With r2SCAN+rVV10//rev-vdW-DF2, we obtain for the reaction ZrI4(g) + 7/4 [AlI3]2(g) + 13/2 H2(g) → ZrAl3(s) + 1/2 AlI3(g) + 13 HI(g) (remark: this method missed its lab check, putting depositions too far uphill) an E$_{elec}$(products) − E$_{elec}$(reactants) of 13.83 eV, a ΔG$_{rxn}$ (200 °C, each gas at 1 bar) of 10.40 eV, a ΔG$_{rxn}$ (300 °C, each gas at 1 bar) of 9.78 eV and a ΔG$_{rxn}$ (400 °C, each gas at 1 bar) of 9.17 eV.
Calculations on the reaction CoH(PF3)4(g) + (CH3)3CNH2(g) → Co(s) + 4 PF3(g) + 1/4 C2H4(g) + HCN(g) + 5/2 CH4(g) with r2SCAN+rVV10//rev-vdW-DF2 (remark: this method missed its lab check, putting depositions too far uphill) yield an E$_{elec}$(products) − E$_{elec}$(reactants) of 4.16 eV, a ΔG$_{rxn}$ (200 °C, each gas at 1 bar) of -0.59 eV, a ΔG$_{rxn}$ (300 °C, each gas at 1 bar) of -1.48 eV and a ΔG$_{rxn}$ (400 °C, each gas at 1 bar) of -2.35 eV.
Calculations on the reaction 1/2 W(s) + SiH4(g) → 1/2 WSi2(s) + 2 H2(g) with r2SCAN+rVV10//rev-vdW-DF2 (remark: not checked against measurements) yield an E$_{elec}$(products) − E$_{elec}$(reactants) of -0.68 eV, a ΔG$_{rxn}$ (200 °C, each gas at 1 bar) of -1.17 eV, a ΔG$_{rxn}$ (300 °C, each gas at 1 bar) of -1.26 eV and a ΔG$_{rxn}$ (400 °C, each gas at 1 bar) of -1.36 eV.
Calculations on the reaction Rh(EtCp)(CO)2(g) + 0.1786 CH3CH2OH(g) → Rh(s) + 5/7 cyclo[C(CHCH3)CHCHCHCH](g) + 2.179 CH2CO(g) with RPBE//rev-vdW-DF2 (remark: this method missed its lab check, putting depositions too far uphill) yield an E$_{elec}$(products) − E$_{elec}$(reactants) of 2.64 eV, a ΔG$_{rxn}$ (200 °C, each gas at 1 bar) of 1.06 eV, a ΔG$_{rxn}$ (300 °C, each gas at 1 bar) of 0.78 eV and a ΔG$_{rxn}$ (400 °C, each gas at 1 bar) of 0.50 eV.
With optB88-vdW//rev-vdW-DF2, we obtain for the reaction ScCp2Cl(g) + SiH3CH3(g) → ScSi(s) + 29/14 CpH(g) + 9/14 CH4(g) + HCl(g) (remark: this method missed its lab check, putting depositions too far uphill) an E$_{elec}$(products) − E$_{elec}$(reactants) of 2.83 eV, a ΔG$_{rxn}$ (200 °C, each gas at 1 bar) of 1.81 eV, a ΔG$_{rxn}$ (300 °C, each gas at 1 bar) of 1.59 eV and a ΔG$_{rxn}$ (400 °C, each gas at 1 bar) of 1.38 eV.
Calculations on the reaction Ni(iPr-dad)2(g) + 24 H2O(g) → Ni(s) + 12 CO2(g) + 4 HCN(g) + 38 H2(g) (iPr-dad: 1,4-diisopropyl-1,4-diazabutadiene) with rev-vdW-DF2 (remark: this method missed its lab check, putting depositions too far uphill) yield an E$_{elec}$(products) − E$_{elec}$(reactants) of 20.89 eV, a ΔG$_{rxn}$ (200 °C, each gas at 1 bar) of -2.95 eV, a ΔG$_{rxn}$ (300 °C, each gas at 1 bar) of -6.40 eV and a ΔG$_{rxn}$ (400 °C, each gas at 1 bar) of -9.94 eV.
Calculations on the reaction 2 MoF5(g) + 10/3 (CH3)2NNH2(g) → Mo2N(s) + 10/3 CH3NCH2(g) + 7/6 N2(g) + 10 HF(g) with RPBE//rev-vdW-DF2 (remark: this method missed its lab check, putting depositions too far uphill) yield an E$_{elec}$(products) − E$_{elec}$(reactants) of 1.60 eV, a ΔG$_{rxn}$ (200 °C, each gas at 1 bar) of -5.08 eV, a ΔG$_{rxn}$ (300 °C, each gas at 1 bar) of -6.32 eV and a ΔG$_{rxn}$ (400 °C, each gas at 1 bar) of -7.58 eV.
With rev-vdW-DF2, we obtain for TiSi$_{2}$(s) formation via TiF$_{4}$(g) + 4 SiH$_{3}$CH$_{3}$(g) → TiSi$_{2}$(s) + 2 SiF$_{2}$(g) + 4 H$_{2}$(g) + 4 CH$_{4}$(g) (remark: this method missed its lab check, putting depositions too far uphill) an E$_{elec}$(products) − E$_{elec}$(reactants) of 0.46 eV, a ΔG$_{rxn}$ (200 °C, each gas at 1 bar) of -2.21 eV, a ΔG$_{rxn}$ (300 °C, each gas at 1 bar) of -2.75 eV and a ΔG$_{rxn}$ (400 °C, each gas at 1 bar) of -3.30 eV.
Calculations on the reaction Ni(iPr-amd)2(g) + 3 Al(C2H5)3(g) → NiAl(s) + 2 Al(iPr-amd)(C2H5)2(g) + 5 C2H4(g) + 5/2 H2(g) (iPr-amd: N,N'-diisopropylacetamidinate) with r2SCAN+rVV10//rev-vdW-DF2 (remark: this method missed its lab check, putting depositions too far uphill) yield an E$_{elec}$(products) − E$_{elec}$(reactants) of -0.94 eV, a ΔG$_{rxn}$ (200 °C, each gas at 1 bar) of -4.91 eV, a ΔG$_{rxn}$ (300 °C, each gas at 1 bar) of -5.59 eV and a ΔG$_{rxn}$ (400 °C, each gas at 1 bar) of -6.27 eV.
Calculations on the reaction Hf(N(CH3)2)3Cp(g) + SiH4(g) → HfSi(s) + 4 C2H4(g) + 3 HCN(g) + 4 H2(g) with r2SCAN+rVV10//rev-vdW-DF2 (remark: this method missed its lab check, putting depositions too far uphill) yield an E$_{elec}$(products) − E$_{elec}$(reactants) of 8.90 eV, a ΔG$_{rxn}$ (200 °C, each gas at 1 bar) of 1.74 eV, a ΔG$_{rxn}$ (300 °C, each gas at 1 bar) of 0.44 eV and a ΔG$_{rxn}$ (400 °C, each gas at 1 bar) of -0.85 eV.
With r2SCAN+rVV10//rev-vdW-DF2, we obtain for the reaction ZrBr4(g) + 2 Si2H6(g) → ZrSi2(s) + 2 SiBr2(g) + 6 H2(g) (remark: this method missed its lab check, putting depositions too far uphill) an E$_{elec}$(products) − E$_{elec}$(reactants) of 3.36 eV, a ΔG$_{rxn}$ (200 °C, each gas at 1 bar) of 0.41 eV, a ΔG$_{rxn}$ (300 °C, each gas at 1 bar) of -0.14 eV and a ΔG$_{rxn}$ (400 °C, each gas at 1 bar) of -0.70 eV.
Calculations on the reaction Ti(CH3)2Cp2(g) + 2 (CH3)3CNH2(g) → Ti(s) + 2 CpH(g) + 2 CH3C(CH3)NH(g) + 4 CH3(g) with optB88-vdW//rev-vdW-DF2 (remark: this method missed its lab check, putting depositions too far uphill) yield an E$_{elec}$(products) − E$_{elec}$(reactants) of 11.28 eV, a ΔG$_{rxn}$ (200 °C, each gas at 1 bar) of 6.45 eV, a ΔG$_{rxn}$ (300 °C, each gas at 1 bar) of 5.59 eV and a ΔG$_{rxn}$ (400 °C, each gas at 1 bar) of 4.74 eV.
With r2SCAN+rVV10//rev-vdW-DF2, we obtain for the reaction 2 Ni(CH2CHCH2)Cp(g) + 7 Al(C2H5)3(g) → Ni2Al3(s) + 2 Al(CH2CHCH2)(C2H5)2(g) + 2 AlCp(g) + 17 C2H4(g) + 17/2 H2(g) (remark: this method missed its lab check, putting depositions too far uphill) an E$_{elec}$(products) − E$_{elec}$(reactants) of 14.41 eV, a ΔG$_{rxn}$ (200 °C, each gas at 1 bar) of -0.44 eV, a ΔG$_{rxn}$ (300 °C, each gas at 1 bar) of -3.04 eV and a ΔG$_{rxn}$ (400 °C, each gas at 1 bar) of -5.61 eV.
Calculations on WF$_{6}$(g) + 6 Al(CH$_{3}$)$_{3}$(g) → W(s) + 6 Al(CH$_{3}$)$_{2}$F(g) + 3 C$_{2}$H$_{6}$(g) with RPBE//rev-vdW-DF2 (remark: this method missed its lab check, putting depositions too far uphill) yield an E$_{elec}$(products) − E$_{elec}$(reactants) of -7.44 eV, a ΔG$_{rxn}$ (200 °C, each gas at 1 bar) of -8.23 eV, a ΔG$_{rxn}$ (300 °C, each gas at 1 bar) of -8.44 eV and a ΔG$_{rxn}$ (400 °C, each gas at 1 bar) of -8.64 eV.
With optB88-vdW//rev-vdW-DF2, we obtain for the reaction 5 MoCl4(g) + 29/3 SiH3N(CH3)2(g) → Mo5Si3(s) + 20/3 SiHCl3(g) + 29/3 CH3NCH2(g) + 16 H2(g) (remark: this method missed its lab check, putting depositions too far uphill) an E$_{elec}$(products) − E$_{elec}$(reactants) of -1.42 eV, a ΔG$_{rxn}$ (200 °C, each gas at 1 bar) of -13.04 eV, a ΔG$_{rxn}$ (300 °C, each gas at 1 bar) of -15.03 eV and a ΔG$_{rxn}$ (400 °C, each gas at 1 bar) of -17.05 eV.
Calculations on the reaction 9 ZrSi2(s) + Zr(N(CH3)2)3Cp(g) → 7 ZrSi(s) + 11 SiC(s) + 3 ZrN(s) + 23/2 H2(g) with r2SCAN+rVV10//rev-vdW-DF2 (remark: this method missed its lab check, putting depositions too far uphill) yield an E$_{elec}$(products) − E$_{elec}$(reactants) of -9.40 eV, a ΔG$_{rxn}$ (200 °C, each gas at 1 bar) of -16.69 eV, a ΔG$_{rxn}$ (300 °C, each gas at 1 bar) of -17.68 eV and a ΔG$_{rxn}$ (400 °C, each gas at 1 bar) of -18.70 eV.
Calculations on the reaction IrCp(CO)2(g) + 5/2 NH3(g) → Ir(s) + 5/2 C2H4(g) + 2 CO(g) + 5/4 H2(g) + 5/4 N2(g) with RPBE//rev-vdW-DF2 (remark: this method missed its lab check, putting depositions too far uphill) yield an E$_{elec}$(products) − E$_{elec}$(reactants) of 2.82 eV, a ΔG$_{rxn}$ (200 °C, each gas at 1 bar) of -0.14 eV, a ΔG$_{rxn}$ (300 °C, each gas at 1 bar) of -0.65 eV and a ΔG$_{rxn}$ (400 °C, each gas at 1 bar) of -1.15 eV.
With rev-vdW-DF2, we obtain for the reaction Ru(tmm)(CO)3(g) + AlH(CH3)2(g) → RuAl(s) + 2 CH3CCH(g) + 3 CO(g) + 5/2 H2(g) (tmm: trimethylenemethane) (remark: this method missed its lab check, putting depositions too far uphill) an E$_{elec}$(products) − E$_{elec}$(reactants) of 4.60 eV, a ΔG$_{rxn}$ (200 °C, each gas at 1 bar) of 0.53 eV, a ΔG$_{rxn}$ (300 °C, each gas at 1 bar) of -0.20 eV and a ΔG$_{rxn}$ (400 °C, each gas at 1 bar) of -0.93 eV.
With optB88-vdW//rev-vdW-DF2, we obtain for the reaction Ti(N(CH3)2)4(g) + SiH4(g) → TiSi(s) + 4 CH3NCH2(g) + 4 H2(g) (remark: this method missed its lab check, putting depositions too far uphill) an E$_{elec}$(products) − E$_{elec}$(reactants) of 5.15 eV, a ΔG$_{rxn}$ (200 °C, each gas at 1 bar) of 0.59 eV, a ΔG$_{rxn}$ (300 °C, each gas at 1 bar) of -0.20 eV and a ΔG$_{rxn}$ (400 °C, each gas at 1 bar) of -1.01 eV.
Calculations on the reaction Mo(acac)3(g) + 3/2 CH3CH(CH3)OH(g) → Mo(s) + 3/2 CH3C(CH3)O(g) + 6 C2H4(g) + 3 CO2(g) (acac: acetylacetonate) with RPBE//rev-vdW-DF2 (remark: this method missed its lab check, putting depositions too far uphill) yield an E$_{elec}$(products) − E$_{elec}$(reactants) of 3.18 eV, a ΔG$_{rxn}$ (200 °C, each gas at 1 bar) of -3.47 eV, a ΔG$_{rxn}$ (300 °C, each gas at 1 bar) of -4.72 eV and a ΔG$_{rxn}$ (400 °C, each gas at 1 bar) of -5.96 eV.
With optB88-vdW//rev-vdW-DF2, we obtain for the reaction Cu(hfac)2(g) + HCOOH(g) → Cu(s) + 2 Hhfac(g) + CO2(g) (Hhfac: hexafluoroacetylacetone (enol), hfac: hexafluoroacetylacetonate) (remark: this method missed its lab check, putting depositions too far uphill) an E$_{elec}$(products) − E$_{elec}$(reactants) of -0.89 eV, a ΔG$_{rxn}$ (200 °C, each gas at 1 bar) of -1.73 eV, a ΔG$_{rxn}$ (300 °C, each gas at 1 bar) of -1.90 eV and a ΔG$_{rxn}$ (400 °C, each gas at 1 bar) of -2.06 eV.
With RPBE//rev-vdW-DF2, we obtain for the reaction TiCpCl3(g) + 7/4 N2H4(g) → TiN(s) + CpH(g) + 3/4 N2(g) + 3 HCl(g) + NH3(g) (remark: this method missed its lab check, putting depositions too far uphill) an E$_{elec}$(products) − E$_{elec}$(reactants) of -0.14 eV, a ΔG$_{rxn}$ (200 °C, each gas at 1 bar) of -2.52 eV, a ΔG$_{rxn}$ (300 °C, each gas at 1 bar) of -2.91 eV and a ΔG$_{rxn}$ (400 °C, each gas at 1 bar) of -3.30 eV.
Calculations on the reaction Ru(tmm)(CO)3(g) + 13/3 O2(g) → Ru(s) + 4 CO2(g) + 3 CO(g) + 7/3 H2(g) + 2/3 H2O(g) (tmm: trimethylenemethane) with optB88-vdW//rev-vdW-DF2 (remark: this method missed its lab check, putting depositions too far uphill) yield an E$_{elec}$(products) − E$_{elec}$(reactants) of -15.23 eV, a ΔG$_{rxn}$ (200 °C, each gas at 1 bar) of -18.53 eV, a ΔG$_{rxn}$ (300 °C, each gas at 1 bar) of -19.13 eV and a ΔG$_{rxn}$ (400 °C, each gas at 1 bar) of -19.73 eV.
With r2SCAN+rVV10//rev-vdW-DF2, we obtain for the reaction Ni(iPr-dad)2(g) + SiH3Cl(g) → NiSi(s) + 2 iPr-dad(g) + H2(g) + HCl(g) (iPr-dad: 1,4-diisopropyl-1,4-diazabutadiene) (remark: this method missed its lab check, putting depositions too far uphill) an E$_{elec}$(products) − E$_{elec}$(reactants) of 0.56 eV, a ΔG$_{rxn}$ (200 °C, each gas at 1 bar) of -1.11 eV, a ΔG$_{rxn}$ (300 °C, each gas at 1 bar) of -1.43 eV and a ΔG$_{rxn}$ (400 °C, each gas at 1 bar) of -1.76 eV.
Calculations on the reaction 5 TiCpCl3(g) + 31/2 Si2H6(g) → Ti5Si3(s) + 5 cyclo[CH(SiH3)CHCHCHCH](g) + 15/2 SiCl2(g) + 8 H2(g) + 31/2 SiH4(g) with r2SCAN+rVV10//rev-vdW-DF2 (remark: this method missed its lab check, putting depositions too far uphill) yield an E$_{elec}$(products) − E$_{elec}$(reactants) of 17.51 eV, a ΔG$_{rxn}$ (200 °C, each gas at 1 bar) of 7.69 eV, a ΔG$_{rxn}$ (300 °C, each gas at 1 bar) of 5.87 eV and a ΔG$_{rxn}$ (400 °C, each gas at 1 bar) of 4.09 eV.
With RPBE//rev-vdW-DF2, we obtain for the reaction 7/11 ZrSi2(s) + SiH3N(CH3)2(g) → 1/11 Si3N4(s) + 2 SiC(s) + 7/11 ZrN(s) + 9/2 H2(g) (remark: not checked against measurements) an E$_{elec}$(products) − E$_{elec}$(reactants) of -0.78 eV, a ΔG$_{rxn}$ (200 °C, each gas at 1 bar) of -3.07 eV, a ΔG$_{rxn}$ (300 °C, each gas at 1 bar) of -3.39 eV and a ΔG$_{rxn}$ (400 °C, each gas at 1 bar) of -3.73 eV.
With RPBE//rev-vdW-DF2, we obtain for the reaction Pt(CH3)3Cp(g) + 8 NH3(g) → Pt(s) + 8 HCN(g) + 15 H2(g) (remark: this method missed its lab check, putting depositions too far uphill) an E$_{elec}$(products) − E$_{elec}$(reactants) of 15.52 eV, a ΔG$_{rxn}$ (200 °C, each gas at 1 bar) of 3.62 eV, a ΔG$_{rxn}$ (300 °C, each gas at 1 bar) of 1.82 eV and a ΔG$_{rxn}$ (400 °C, each gas at 1 bar) of 0.00 eV.
With r2SCAN+rVV10//rev-vdW-DF2, we obtain for the reaction Cu(hfac)(cod)(g) → Cu(s) + 41/4 C(s) + CO2(g) + 7/4 CH4(g) + 6 HF(g) (cod: 1,5-cyclooctadiene, hfac: hexafluoroacetylacetonate) (remark: this method missed its lab check, putting depositions too far uphill) an E$_{elec}$(products) − E$_{elec}$(reactants) of -5.52 eV, a ΔG$_{rxn}$ (200 °C, each gas at 1 bar) of -11.06 eV, a ΔG$_{rxn}$ (300 °C, each gas at 1 bar) of -12.12 eV and a ΔG$_{rxn}$ (400 °C, each gas at 1 bar) of -13.16 eV.
Calculations on the reaction Ru(hfac)2(CO)2(g) → Ru(s) + 13/2 C(s) + 5/2 CF4(g) + 3 CO2(g) + 2 HF(g) (hfac: hexafluoroacetylacetonate) with optB88-vdW//rev-vdW-DF2 (remark: this method missed its lab check, putting depositions too far uphill) yield an E$_{elec}$(products) − E$_{elec}$(reactants) of -4.16 eV, a ΔG$_{rxn}$ (200 °C, each gas at 1 bar) of -8.80 eV, a ΔG$_{rxn}$ (300 °C, each gas at 1 bar) of -9.70 eV and a ΔG$_{rxn}$ (400 °C, each gas at 1 bar) of -10.58 eV.
Calculations on the reaction Hf(N(CH3)2)4(g) + 9/2 (CH3)3CNH2(g) → HfN(s) + CH3C(CH2)CH3(g) + 4 CH3NCH2(g) + 7/2 HCN(g) + 21/2 CH4(g) with r2SCAN+rVV10//rev-vdW-DF2 (remark: this method missed its lab check, putting depositions too far uphill) yield an E$_{elec}$(products) − E$_{elec}$(reactants) of 7.47 eV, a ΔG$_{rxn}$ (200 °C, each gas at 1 bar) of -3.40 eV, a ΔG$_{rxn}$ (300 °C, each gas at 1 bar) of -5.36 eV and a ΔG$_{rxn}$ (400 °C, each gas at 1 bar) of -7.30 eV.
Calculations on the reaction Mo(C6H6)2(g) + 3 SiH2Cl2(g) → MoSi2(s) + 2 C6H6(g) + SiCl2(g) + H2(g) + 4 HCl(g) with RPBE//rev-vdW-DF2 (remark: this method missed its lab check, putting depositions too far uphill) yield an E$_{elec}$(products) − E$_{elec}$(reactants) of 0.96 eV, a ΔG$_{rxn}$ (200 °C, each gas at 1 bar) of -1.66 eV, a ΔG$_{rxn}$ (300 °C, each gas at 1 bar) of -2.18 eV and a ΔG$_{rxn}$ (400 °C, each gas at 1 bar) of -2.69 eV.
Calculations on the reaction 9 Mo2N(s) + (CH3)3CNH2(g) → 4 Mo2C(s) + 10 MoN(s) + 11/2 H2(g) with RPBE//rev-vdW-DF2 (remark: not checked against measurements) yield an E$_{elec}$(products) − E$_{elec}$(reactants) of 0.55 eV, a ΔG$_{rxn}$ (200 °C, each gas at 1 bar) of -2.53 eV, a ΔG$_{rxn}$ (300 °C, each gas at 1 bar) of -2.92 eV and a ΔG$_{rxn}$ (400 °C, each gas at 1 bar) of -3.31 eV.